GaIn₄PSb₄ (space group R3m) | r²SCAN | lowest Γ-point phonon frequency excluding acoustic modes (imaginary reported as negative) 27.35 cm-1
TaZnAl₂ intermetallic (space group I4̄m2), on the lattice of WZnAl2 | r²SCAN | electron-phonon resistivity at 300 K 11.7 μΩ cm
CdHg₄Se₅ (cadmium mercury selenide) (space group Imm2) | PET-OMat-S (machine-learned potential) | G_VRH 14.44 GPa | isotropic Young's modulus in the Voigt–Reuss–Hill (VRH) scheme 38.78 GPa | Hill-averaged Poisson ratio 0.343 | longitudinal wave velocity of the polycrystalline aggregate 2.917 km s⁻¹ | shear sound speed (polycrystalline) 1.426 km s⁻¹ | Debye characteristic temperature from elastic data 152.4 K
4H-Ag (space group P63/mmc), +2.4% uniaxial strain along [11-20] | HSE06 | lowest Γ-point phonon frequency excluding acoustic modes (imaginary reported as negative) 42.23 cm-1